Calculated properties

At the LDA (VWN) level, TaPdCuIn intermetallic (space group F$\bar{4}$3m, No. 216) shows an average DOS within approximately ±0.2 eV of the Fermi level of 0.500 states/eV per atom and an avg. Fermi velocity v$_{F}$ of 4.348 10⁵ m/s. At the mTASK level, LaCoZn$_{3}$ intermetallic (space group Pm$\bar{3}$m, No. 221) (at 10 GPa) shows an average DOS within approximately ±0.2 eV of the Fermi level of 0.502 states/eV per atom and a maximum site-projected spin moment of 1.309 μB. At the optB86b-vdW level, Pb$_{2}$C (lead carbide) (space group Fm$\bar{3}$m, No. 225) shows an average DOS within approximately ±0.2 eV of the Fermi level of 0.141 states/eV per atom. According to rSCAN, V3Cr3Sb2 (space group R32) has an average DOS within approximately ±0.2 eV of the Fermi level of 0.777 states/eV per atom. At the HSE03 level, MoCo4Al5 (space group P4/mmm) (-1.2% biaxial strain in the (001) plane) shows an average DOS within approximately ±0.2 eV of the Fermi level of 0.365 states/eV per atom, an energy relative to the unstrained structure of 4.397 meV atom⁻¹ and a direction-averaged in-plane stress σ$_{ip}$ (positive for tension) of -4.721 GPa. According to PBEsol, V3Rh3Co2 (space group Immm) has an average DOS within approximately ±0.2 eV of the Fermi level of 1.119 states/eV per atom, a spin polarization P close to the Fermi level of 3.67 % and a maximum site-projected spin moment of 0.437 μB. According to r2SCAN+rVV10, Ni$_{7}$Ag intermetallic (space group Fm$\bar{3}$m, No. 225) (lattice parameters set to Cu$_{7}$Ag values) has an average DOS within approximately ±0.2 eV of the Fermi level of 1.236 states/eV per atom, a spin polarization P close to the Fermi level of -79.01 % and a maximum site-projected spin moment of 0.852 μB. At the SCAN level, NbAlMo$_{6}$ intermetallic (space group P4/mmm, No. 123) (+1.5% (001) biaxial strain) shows an average DOS within approximately ±0.2 eV of the Fermi level of 0.875 states/eV per atom. According to LDA, PdCoPt$_{4}$ intermetallic (space group Pmmm, No. 47) has an average DOS within approximately ±0.2 eV of the Fermi level of 1.474 states/eV per atom, a spin polarization P close to the Fermi level of -16.15 % and a maximum site-projected spin moment of 1.879 μB. At the mBEEF level, D019 WIr$_{3}$ (under biaxial strain of +1.6% in the (11$\bar{2}$0) plane, other dimensions fixed) shows an average DOS within approximately ±0.2 eV of the Fermi level of 0.544 states/eV per atom. According to PBEsol, VPt$_{3}$Zn$_{2}$ intermetallic (space group P4/mmm, No. 123) (-0.8% (001) biaxial strain) has an average DOS within approximately ±0.2 eV of the Fermi level of 0.496 states/eV per atom, an energy relative to the unstrained structure of 1.797 meV atom⁻¹ and a direction-averaged in-plane stress σ$_{ip}$ (positive for tension) of -2.659 GPa. According to r2SCAN, Hf$_{2}$VNiSi$_{4}$ (hafnium vanadium nickel silicide) (space group Pmm2, No. 25) (lattice parameters set to Hf$_{2}$TiNiSi$_{4}$ values) has an average DOS within approximately ±0.2 eV of the Fermi level of 0.552 states/eV per atom. According to PBEsol, MnSiN2 (space group P63/mmc) (remark: not the ground state) has an average DOS within approximately ±0.2 eV of the Fermi level of 0.481 states/eV per atom, a spin polarization P close to the Fermi level of 3.99 %, a polycrystalline shear modulus in the Voigt-Reuss-Hill approximation of 122.7 GPa, a modulus of elasticity (Hill average) of 305.5 GPa, a second-order elastic constant C$_{11}$ of 267.1 GPa and a second-order elastic constant C$_{12}$ of 66.11 GPa. According to PBEsol, rocksalt neptunium monophosphide (remark: doubtful: the average over energy may be far from the value at the Fermi level itself, and can even change the other way) has an average DOS within approximately ±0.2 eV of the Fermi level of 3.258 states/eV per atom. At the optB86b-vdW level, Ti$_{3}$C (titanium carbide) (space group Cmcm, No. 63) shows an average DOS within approximately ±0.2 eV of the Fermi level of 0.932 states/eV per atom. According to r2SCAN+rVV10, AgCu intermetallic (space group R$\bar{3}$m, No. 166) (+1.5% strain along [0001], no Poisson relaxation) has an average DOS within approximately ±0.2 eV of the Fermi level of 0.275 states/eV per atom and an avg. Fermi velocity v$_{F}$ of 12.80 10⁵ m/s. At the TM level, AgCdSeF (space group P4/nmm, No. 129) shows an average DOS within approximately ±0.2 eV of the Fermi level of 0.120 states/eV per atom. According to MS-PBEl, Ta7Ni (space group I4/mmm) (at 4.5 GPa) has an average DOS within approximately ±0.2 eV of the Fermi level of 0.707 states/eV per atom. At the WC level, Ba$_{2}$SrTlO (barium strontium thallium oxide) (space group P4/mmm, No. 123) shows an average DOS within approximately ±0.2 eV of the Fermi level of 0.688 states/eV per atom. According to PBEsol+SOC, RbIn2TiCl6 (space group R3) (+1.5% biaxial strain in the (0001) plane) has an average DOS within approximately ±0.2 eV of the Fermi level of 0.685 states/eV per atom, a maximum site-projected spin moment of 0.869 μB and a magnitude of the largest atomic orbital magnetic moment of 0.054 μB. According to PBEsol, Ta$_{3}$WB$_{3}$ (tantalum tungsten boride) (space group R3m, No. 160) (under uniaxial strain of +1.5% in the [0001] direction) has an average DOS within approximately ±0.2 eV of the Fermi level of 0.428 states/eV per atom, an energy relative to the unstrained structure of 2.415 meV atom⁻¹ and a uniaxial normal stress (compression negative) of 4.199 GPa. At the WC level, Hg$_{3}$SnSe$_{3}$Te (space group Amm2, No. 38) shows an average DOS within approximately ±0.2 eV of the Fermi level of 0.261 states/eV per atom. According to optB86b-vdW, MnAlB (manganese aluminum boride) (space group Cmmm, No. 65) (lattice parameters set to MnGaB values) has an average DOS within approximately ±0.2 eV of the Fermi level of 0.475 states/eV per atom. At the PBEsol level, Hf$_{3}$Nb$_{3}$Ge$_{2}$Si (space group P$\bar{6}$2m, No. 189) shows an average DOS within approximately ±0.2 eV of the Fermi level of 0.582 states/eV per atom. According to LDA, ZrTaI6 (space group P-31m) (remark: doubtful: a missing or small moment may come from starting with too little spin, or none) has an average DOS within approximately ±0.2 eV of the Fermi level of 0.813 states/eV per atom. According to MS-B86bl, Sc$_{3}$RuRh$_{2}$Ga$_{3}$ intermetallic (space group P$\bar{6}$2m, No. 189) (remark: doubtful) has an average DOS within approximately ±0.2 eV of the Fermi level of 0.710 states/eV per atom. According to HSE12s, Ta$_{2}$Re$_{4}$W intermetallic (space group C2/m, No. 12) has an average DOS within approximately ±0.2 eV of the Fermi level of 0.520 states/eV per atom. At the TM level, Mg$_{2}$Ni$_{2}$Si$_{3}$ (magnesium nickel silicide) (space group C2/m, No. 12) shows an average DOS within approximately ±0.2 eV of the Fermi level of 0.298 states/eV per atom. According to SCAN+rVV10, Ni$_{2}$Cu$_{3}$ intermetallic (space group Immm, No. 71) (+2% (100) biaxial strain) has an average DOS within approximately ±0.2 eV of the Fermi level of 0.864 states/eV per atom, a spin polarization P close to the Fermi level of -58.03 % and a maximum site-projected spin moment of 0.469 μB. According to SCAN+rVV10, Y$_{4}$AsSb$_{3}$ (space group Cmmm, No. 65) has an average DOS within approximately ±0.2 eV of the Fermi level of 0.114 states/eV per atom. At the LDA level, V$_{7}$Rh intermetallic (space group I4/mmm, No. 139) shows an average DOS within approximately ±0.2 eV of the Fermi level of 0.878 states/eV per atom. According to PBEsol, TaAu$_{5}$ intermetallic (space group P$\bar{6}$2m, No. 189) has an average DOS within approximately ±0.2 eV of the Fermi level of 0.372 states/eV per atom.